Calculated properties

r²SCAN+rVV10 shifted to the HSE06 gap gives Ba2InAsTe5 (Cmc21) a calculated absorption onset energy minus bandgap of 0.34 eV, an energy at which direct absorption first reaches 10 per micrometre of 1.90 eV, an α at 589 nm (direct transitions only) of 26 per μm and an ideal solar conversion efficiency of a 0.5 micron thick PV cell without phonon-assisted absorption of 22.4 %.
DFT (r2SCAN) predicts that Sn2PdMg (No. 11) has a Pd quadrupolar coupling constant C_Q (absolute value) of 19.9 MHz, a position of the highest-frequency peak in the palladium NQR spectrum of 5.52 MHz, a V_zz(Sn) of 7.15 ×10²¹ V/m² and an asymmetry parameter η of the Sn EFG tensor of 0.25.
DFT (r2SCAN) gives Mg5Rh3 (I4/mmm) a real dielectric function ε_1(633 nm) of -9.7 and an imaginary part of the dielectric function at 633 nm of 14.
hybrid DFT (HSE06) gives Ca4Cu3Zn2As5 (P63/mmc) a calculated minimum direct energy gap of 0.60 eV, a bandgap calculated with spin–orbit coupling (SOC) of 0.54 eV and a calculated direct band gap with SOC of 0.54 eV.
r²SCAN+U predicts that RuCoPbO6 (No. 149) has a net magnetization of 0.34 T and a degree of spin polarisation at the Fermi energy of 49 %.
DFT (r2SCAN) gives YPd2Cu (I4/mmm) a wavelength of the reflectance dip of 610 nm and a reflectance at the dip of 46 %.
DFT (r2SCAN) predicts that Lu3Ga5O12 garnet has a m*_DOS (electrons) of 0.32 m_0, an effective conduction band density of states (300 K) of 4.6e+18 cm⁻³, an energy of the next conduction band above the lowest one of 1.52 eV, an effective mass of a hole (m*_h) of 5.3 m_0, a m*_DOS,h of 9.6 m_0 and a valence band effective density of states N_v at 300 K of 7.5e+20 cm⁻³.
r²SCAN+U+rVV10 gives CoAuF6 (P-1) a magnetic moment of 0.00 μB/atom.